Simulation summary

[r2SCAN meta-GGA] Zr₂Ta₂MoC₅ (space group C2/m), N at the C position (next to 6 Ta), 1 in 15: electronic density of states near the Fermi level (within about 0.4 eV) = 0.233 states/eV per atom